Calculated properties

- plutonium(III) chloride, sheet: PBEsol+SOC total magnetic moment per atom 1.17 μ_B/atom
- Mn2Ru3Zn (P-3m1, trigonal): r2SCAN (remark: doubtful) calculated energy band gap 0.00 eV
- Mg3CrO6 (R3, rhombohedral): MACE-MPA-0 (machine-learned potential) bulk elastic modulus 122 GPa
- ordered Ta0.4Nb0.6 (I4/mmm, tetragonal), in the Ta2Mo3 lattice: r2SCAN calculated energy band gap 0.00 eV
- VSnGe (P3112, trigonal): MS1 (remark: doubtful: it includes the strain energy of another functional's geometry) heat of formation -0.05 eV/atom
- GaSc2N3 (Cmcm, orthorhombic), Cmcm-type order, 22% pairs of dissimilar atoms: r2SCAN volume per atom 12.6 A^3/atom
- n-butane (C4H10), under 4 GPa pressure: HISS (remark: doubtful) effective mass of electrons 1.92 m_e
- LaCsSeTe (R3m, rhombohedral): AM05 directional harmonic mean hole mass ⟨1/mh*⟩⁻¹ 0.550 m_e, Voigt–Reuss–Hill shear modulus 16.97 GPa, Young's modulus (Voigt–Reuss–Hill average) 42.75 GPa, elastic stiffness coefficient c11 53.26 GPa, elastic stiffness coefficient c12 16.03 GPa
- Mo2Ga2C (P63/mmc, hexagonal), -1.6% [0001] uniaxial strain: PBEsol volume per atom 14.2 A^3/atom
- FeCu3C6N6 (P-31m, trigonal), in the FeAg3C6N6 lattice: PBEsol calculated energy band gap 0.00 eV
- ordered Cs1.5Rb1.5Bi (P3m1, trigonal), biaxially strained by -0.8% in the (0001) plane: r2SCAN strain energy 0.595 meV atom⁻¹, half-trace of the in-plane stress tensor (compression negative) -0.198 GPa
- PdNiSi (P4/nmm, tetragonal): r2SCAN heat of formation -0.65 eV/atom
- Cd6S5Se (R3m, rhombohedral), under 0.5 GPa pressure: r2SCAN unit-cell parameter a 4.180 Å, unit cell dimension c 61.39 Å, density 4.901 g/cm3, mean nearest-neighbour (NN) spacing 2.549 Å, shortest Se nearest-neighbour distance 2.614 Å, maximum first-shell bond length around selenium 2.647 Å
- CsAuSe2 (P4/mbm, tetragonal), under 0.5 GPa pressure: r2SCAN effective mass of electrons 0.55 m_e
- Pt2NiSn (P4/mmm, tetragonal): WC N(E) within ~0.2 eV of EF 0.396 states/eV per atom, mean carrier speed at the Fermi energy 2.365 10⁵ m/s
- Ca2TeCl2 (P-3m1, trigonal): r2SCAN+rVV10 heat of formation -2.41 eV/atom